Simulation summary

amorphous phase of In-Ga-Zn-O with 5:1:6 cation stoichiometry, O atom (bonded to 1 In and 2 Zn; 3.72 Å from the defect) at an O vacancy (charge +2; the missing O was bonded to 2 In and 1 Ga; nearest metals In at 2.2 Å, Ga at 2.5 Å, Zn at 3.2 Å, Zn at 3.3 Å and In at 3.3 Å) by DFT (r2SCAN) (remark: such values missed their lab check; a learned potential made the glass; includes a lasting rearrangement of the glass) → C_Q(¹⁷O) 4.44 MHz, EFG asymmetry parameter η 0.32
splitting of cyclo[C(CH2CH3)CH2CH2CH2CH] into cyclo[C(CH2CH3)CH2CH2CHCH] and atomic hydrogen on silicon-terminated IrSi(011) (all species adsorbed, axes b < a < c) by harmonic transition-state theory on optB88-vdW//rev-vdW-DF2 (remark: the same calculation in rev-vdW-DF2 missed its lab check on barriers) → log10 of the forward rate coefficient in s⁻¹ at 200 °C 6.2, log10 of the forward rate coefficient in s⁻¹ at 300 °C 7.5, log10 of the forward rate coefficient in s⁻¹ at 400 °C 8.4, 300 °C reverse rate constant per site at unit coverages, log10(k/s⁻¹) 6.0, log10 of the probability of reaction per surface impingement from the gas at 300 °C -0.3
amorphous InGaZnO4, O atom (bonded to 1 In, 2 Ga and 1 Zn; 3.96 Å from the defect) at interstitial H (charge -1; as H on metal; nearest metals Ga at 1.9 Å, In at 1.9 Å, Ga at 3.2 Å, Ga at 3.2 Å and Ga at 3.4 Å) by DFT (r2SCAN) (remark: such values missed their lab check; a learned potential made the glass; usually not the lowest form at this charge; includes a lasting rearrangement of the glass) → C_Q(¹⁷O) -2.39 MHz, EFG asymmetry parameter η 0.35
reaction Mo(acac)* → Mo(CH3C(O)CHC(CH2)O)* + H* on Mo(321), acac: acetylacetonate by rev-vdW-DF2 (remark: this method puts whole depositions too far uphill) → reaction energy for separately adsorbed reactants and products -0.70 eV
the aqueous equilibrium [PtCl(OH)3(H2O)2] + Cl⁻ + H⁺ ⇌ [PtCl2(OH)2(H2O)2] + H2O by r2SCAN-D4/SMD//B3LYP-D4 with 12 explicit outer waters (remark: not checked against measurements, and ωB97M-V/SMD's mean absolute error on binding constants is 1.8 log units) → log10(K_eq) at T = 25 °C 0.6
one added water molecule (whole or as two hydroxyls) in amorphous In-Ga oxide (In:Ga = 3:1), at a site beside a void where it rests at charge 0 as two hydroxyls, with O bonded to Ga at 1.94 Å, In at 2.18 Å, and O bonded to In at 2.21 Å, In at 2.23 Å, Fermi level at the conduction band minimum, against water vapour by DFT (r2SCAN) (remark: a learned potential made the glass; not checked against measurements, and a related check on crystals missed; without dispersion; one site in one model) → ΔE_f (charge 0) -1.27 eV
polar orthorhombic (Pca21) Hf0.5Zr0.5O2 with Sn on 6.25% of the cation sites, stress-free, one quasi-random Hf15Zr15Sn2O64 cell, uniform polarization reversal with the polar and spacer layers swapping roles by r2SCAN+rVV10 (remark: not checked against measurements) → energy offset of the reversed-polarization state from the starting state, without dopant migration 0.1 meV per formula unit, spontaneous polarization P_s (half the switched charge along c) 52.0 μC cm⁻²
In2O3 (amorphous), O atom (bonded to 3 In at 2.04 to 2.09 Å), sample 2, generated by quenching, no defect introduced by HSE06 on r2SCAN geometries (remark: such values missed their lab check; a learned potential made the glass) → C_Q(¹⁷O) 5.66 MHz
interstitial F in amorphous In-Ga oxide (In:Ga = 1:5), Fermi level at the conduction band minimum, against ½F2 by DD-PBE0 (remark: a learned potential made the glass; not checked against measurements) → standard deviation of the formation energy over sites, charge state -1 0.25 eV
the reaction CH3CHC(C)O* → CH2CHC(C)O* + H* on Ru(10-15) by harmonic transition-state theory on r2SCAN+rVV10//rev-vdW-DF2 (remark: the same calculation in rev-vdW-DF2 missed its lab check on barriers) → log10 of the forward rate coefficient in s⁻¹ at 200 °C 9.6, log10 of the forward rate coefficient in s⁻¹ at 300 °C 10.1, log10 of the forward rate coefficient in s⁻¹ at 400 °C 10.5, 300 °C reverse rate constant per site at unit coverages, log10(k/s⁻¹) 6.4
bare monoclinic-phase ZrO2 (-111) substrate, Xe atom (bonded to Zr of the surface) of reacted XeF2 (split into Xe (on Zr) and 2 × F (on Zr)), coverage 0.75 × 10¹⁴ cm⁻² by HSE06 ΔSCF on r2SCAN+rVV10 geometries (remark: not checked against measurements; other products may be lower) → Xe 3d5/2 binding energy shift relative to Xe bonded to 2 F in gas-phase XeF2 -4.13 eV
hydroxylated m-HfO2(-111) with 2.3 terminal and 2.3 bridging OH groups per nm², band of the skeletal bend at Hf bonded to seven O (mixed with the symmetric Hf-O stretch of OH bonded to two Hf; skeletal bend at Hf bonded to two Cl and four O; 2 modes per cell) at the reacting site after the step O-HfCl3* + H2O → O-HfCl2(OH)* + HCl (earlier: HfCl4 binds at O-H and loses Cl as HCl), slab model with a cell area of 1.3 nm² by r2SCAN+rVV10 (remark: not checked against measurements; the product may have lower forms; less sure, as it couples to atoms that were held) → per-cell infrared absorption intensity for light polarized normal to the surface 15 km/mol
polar orthorhombic (Pca21) HfO2 with In on 6.25% of the cation sites and Ta on 6.25% of the cation sites, stress-free, one quasi-random Hf28In2Ta2O64 cell, lowest unconstrained path found for polarization reversal in 32 formula units by r2SCAN+rVV10 (remark: not checked against measurements) → energy barrier to polarisation reversal, ΔE_b 57.8 meV per formula unit
the gas-phase dissociation BH2Ph → BHPh + H by B2GP-PLYP-D3(BJ)//ωB97X-D3(BJ) (remark: not checked against measurements) → 0 K bond dissociation energy 4.44 eV
a bilayer of α-In2Se3 (fourfold side up) on α-In2Se3 (fourfold side down) in AbBcA BaCcB stacking, under a vertical pressure of 0.5 GPa, sites lettered from the bottom, anions in capitals by HSE06 on r2SCAN+rVV10 geometries (remark: not checked against measurements; a layer's own planes slip at some shifts, so it may keep its form only by symmetry) → valence band edge position E_V relative to E_vac above the slab (at 0.33 of the path from Γ to M) -5.484 eV, projected weight of the highest-energy valence band state on layer 1 from the bottom 54 %, projected weight of the highest-energy valence band state on layer 2 from the bottom 46 %, vacuum-aligned CBM at the Gamma point (top-side vacuum reference) -4.126 eV, layer 1 contribution to the CBM (layers counted from the bottom) 49 %, layer 2 contribution to the CBM (layers counted from the bottom) 51 %
2H-WS2, erbium incorporated on the tungsten sublattice (Er_W) by hybrid DFT (HSE06) (remark: a charge may not be stable; not checked against measurements) → lowest stable charge state -3 e